When tetragonal IrPtGe$_{4}$ in P4/mmm is calculated with r2SCAN meta-GGA, the softest optical mode frequency at q = 0 (negative if unstable) is 94.06 cm-1.
When MoZn2Al in P4/mmm (+1.5% shear strain between [100] and [001]) is calculated with GGA-PBEsol, the softest optical mode frequency at q = 0 (negative if unstable) is 168.9 cm-1.
We ran GGA-PBEsol on AgIn2SnBi in P3m1 and found that its softest optical mode frequency at q = 0 (negative if unstable) is 57.67 cm-1.
When rhombohedral SrSiO$_{3}$ in R$\bar{3}$ is calculated with r2SCAN meta-GGA, the softest optical mode frequency at q = 0 (negative if unstable) is 144.1 cm-1.
When orthorhombic GaAl$_{2}$P$_{3}$ in Pmn2$_{1}$ is calculated with r2SCAN meta-GGA, the softest optical mode frequency at q = 0 (negative if unstable) is 86.57 cm-1, the lattice thermal conductivity at 300 K, averaged over x, y and z is 41.25 W/m·K and the average lattice thermal conductivity of the isotopically pure crystal at 300 K is 42.07 W/m·K.
When monoclinic NbMo$_{3}$Al$_{4}$ in Pm is calculated with r2SCAN meta-GGA, the softest optical mode frequency at q = 0 (negative if unstable) is 113.5 cm-1.
When monoclinic ordered CuGaSe$_{1.5}$S$_{0.5}$ in C2 (at 4 GPa) is calculated with PET-OMat-S+D3(BJ) (machine-learned potential), the softest optical mode frequency at q = 0 (negative if unstable) is 44.67 cm-1.
We ran GGA-PBEsol on tetragonal Ba$_{3}$La in I4/mmm and found that its softest optical mode frequency at q = 0 (negative if unstable) is 56.57 cm-1, its phonon-limited basal-plane resistivity at 300 K is 48.29 uOhm cm, its e-ph resistivity at 300 K (I ∥ c) is 50.93 uOhm cm, its λ is 0.514 and its electron mean free path at 300 K is 3.616 nm.